First-principles data

O vacancy with added F near the interface of SiO2 on Si0.75Ge0.25(001) strained to Si, 1.8 Å into the amorphous SiO2 from interface 1
functional: TASK
remark: one site in one model; shallow levels aren't counted; its depth differs with its charge
stable charge with the Fermi level at the VBM of Si0.75Ge0.25: 1 e
stable charge with the Fermi level at the CBM of Si0.75Ge0.25: -1 e

interstitial H near the strained-Si₀.₇₅Ge₀.₂₅/Si(001) interface (pseudomorphic), 1.3 Å into the Si from interface 1, bonded to 2 Si at charge +1, bonded to 1 Si at charge -1
functional: HISS
remark: one site in one model; shallow levels aren't counted
stable charge with the Fermi level at the VBM of Si0.75Ge0.25: 1 e
stable charge with the Fermi level at the CBM of Si0.75Ge0.25: -1 e